DFT results

DFT-PBEsol run on orthorhombic Zr3Ir2NiZnAl2 (010) surface [Amm2], film thickness 6.1 Å finished: surface energy = 2.34 J/m2
hybrid DFT (HSE06) run on orthorhombic Cs3VO2S2 (100) surface [Imm2], film thickness 13.0 Å (remark: doubtful: it includes the strain energy of another functional's geometry) finished: surface energy = 0.01 J/m2